Simulation summary

According to DFT (PBEsol), PtZn3 in P63/mmc has a softest optical mode frequency at q = 0 (negative if unstable) of 70.49 1/cm, a ρ_ph(300 K) in the ab plane of 9.692 μΩ·cm, a 300 K lattice-scattering resistivity along c of 7.071 μΩ·cm, a λ_e-ph of 0.400 and a 300 K electron mean free path of 10.96 nm.
According to rVV10, PbFe2I6 in C2/m has a volume of 36 Å³ per atom.
At the DFT (PBEsol) level, SnZnAu2SeTe3 in Cm, #8 shows a calculated E_gap of 0.0 eV.
At the HLE17 level, TiHf2SiC4 in P3m1, #156 (at 2 GPa) shows a calculated minimum direct energy gap of 1.360 eV.
At the DFT (PBEsol) level, Bi2Mn2Ca in P21/m, #11 (remark: not the ground state) shows a volume of 23 Å³ per atom.
According to HSE06 hybrid DFT, Au4RbK5BrCl in Imm2, #44 has a calculated E_gap of 0.6 eV.
According to PET-MAD-S 1.6 (machine-learned potential), HgZn2Se2Te in Cm, #8 (applied [100]–[010] shear of +1.5%) (remark: without LO-TO splitting) has an ω_max(Γ) of 211 1/cm.
According to r²SCAN+D3(BJ)-ATM, CsCN in Pmmn, #59 has a volume of 31 Å³ per atom.
According to PET-MAD-S 1.6 (machine-learned potential), NbVP2 in Pmc21, #26 has a volume of 15 Å³ per atom.
At the vdW-DF3-opt2 level, RuGaGe in F-43m shows a density of states within about 0.2 eV of the Fermi energy of 0.602 states/eV per atom and a ⟨v_F⟩ of 6.623 10⁵ m/s.
At the AM05+SOC level, Sc2SbTe in P-6m2, #187 (at the lattice parameters of Sc2SbSe) shows a density of states within about 0.2 eV of the Fermi energy of 0.510 states/eV per atom and a ⟨v_F⟩ of 4.361 10⁵ m/s.
According to PET-MAD-S 1.6+D3(BJ) (machine-learned potential), AlWO4 in C2/m, #12 (applied [100]–[010] shear of +3%) has a strain energy per atom of 4.207 meV/atom and a shearing stress of 4.619 GPa.